Calculated properties

We ran HSE06 hybrid DFT on substitutional Cr on the Mg site (Cr_Mg) in MgO (charge 0, spin 2, about D4h symmetry, nucleus: Mg with 6 O at 2.05 to 2.11 Å, 4.23 Å from the atom with the most spin, mean of 4 alike) (remark: the isotropic part lacks core polarization) and found that its smallest-magnitude principal value of the ²⁵Mg hyperfine tensor is -0.40 MHz, its ²⁵Mg principal hyperfine coupling constant of intermediate magnitude is -0.40 MHz and its principal value of A(²⁵Mg) with the greatest magnitude is -0.65 MHz.